sodium praseodymium bromide (NaPr₂Br₆) (P3̄, No. 147)
functional: r2SCAN+rVV10
enthalpy of formation: -1.99 eV/atom

calcium manganese phosphide (CaMn₂P₂) (P3̄m1, No. 164)
functional: HSE06+D3
calculated band-gap energy: 0.87 eV

YScSe3 (Cmcm)
functional: r2SCAN+D4
maximum phonon frequency ω_max at the Gamma point (no NAC): 274 cm⁻¹
position of the strongest Raman peak: 185 cm⁻¹
fraction of the total integrated Raman intensity in the strongest peak: 58 %

PbMoO4 (I41/amd), gap: own, wavelength: 589, thickness: 500
functional: r2SCAN with independent particles and r2SCAN's gap, at long wavelengths
index of refraction n(λ → ∞) at the independent-particle level: 2.19
independent-particle birefringence Δn in the long-wavelength limit: 0.183
measured: PbMoO4 (I41/a): refractive index = 2.3 (mean index); PbMoO4 (wulfenite, I41/a): size of the birefringence = 0.121 (at 589 nm)